Simulation summary

r²SCAN+rVV10 gives the reaction Ge-Se + HF → Ge-F + H-Se of one molecule with one Ge-Se bond in vitreous GeSe (a 2.37 Å bond chosen as representative, in a 107° Ge–Se–Ge bridge, with 2 Se and 2 Ge on the attacked Ge and 2 Ge on the leaving Se) (remark: a learned potential made the glass) a zero-point energy (ZPE) contribution to the transition state energy, referenced to the isolated molecule and the empty glass of -0.03 eV and a ZPE(products) − ZPE(free reactant molecule) − ZPE(empty glass) of 0.01 eV.